First-principles data

When the reactant-complex minimum on the gas-phase potential energy surface for Si(OCH3)3(CH2CH2CH3) + Si(OH)2(OSiH3)2 → Si(OCH3)2(CH2CH2CH3)(OSi(OH)(OSiH3)2) + CH3OH (singlet; second reactant: a molecular model of a geminal silanol; surface modeled: silica) is calculated with ωB97X-D3(BJ), the entropy relative to the separated reactants at 298 K and 1 bar is -216.7 J/(mol K) and the Hirshfeld fragment charge (first reactant) is 0.17 e. When the reactant complex for MoCl5 + Si(NH2)(OSiH3)3 → Mo(NHSi(OSiH3)3)Cl4 + HCl in the gas phase (doublet; second reactant: a molecular model of an amino group on oxide; surface modeled: silicon oxynitride) is calculated with ωB97X-D3(BJ), the entropy relative to the separated reactants at 298 K and 1 bar is -217.2 J/(mol K), the Hirshfeld fragment charge (first reactant) is -0.07 e and the sum of atomic spin populations over the first reactant is 0.98. When the reactant complex of the gas-phase reaction Hf(CH3O)3Cp + Si(NH2)4 → Hf(CH3O)3(NH2) + Si(NH2)3(cyclo[CHCHCHCHCH]) (singlet; second reactant: a molecular model of an amino group; surface modeled: silicon nitride) is calculated with ωB97X-D3(BJ), the entropy relative to the separated reactants at 298 K and 1 bar is -213.2 J/(mol K), the internuclear distance R(Hf–N) of the additional bond between the two reactant fragments is 2.44 Å, the Mayer bond order (MBO) of the additional Hf–N bond linking the reactants is 0.34 and the Hirshfeld fragment charge (first reactant) is -0.34 e. We ran ωB97X-D3(BJ) on an intermediate complex in the ligand exchange WO2Cl2 + BH3 → WH(O)2Cl + BH2Cl in the gas phase (singlet, whose only reacting bonds are the old W-Cl and the new W-H, off the path) and found that its entropy relative to the separated reactants at 298 K and 1 bar is -129.2 J/(mol K), its internuclear distance R(O–B) of the additional bond between the two reactant fragments is 1.36 Å, its Mayer bond order (MBO) of the additional O–B bond linking the reactants is 1.09 and its Hirshfeld fragment charge (first reactant) is -0.08 e.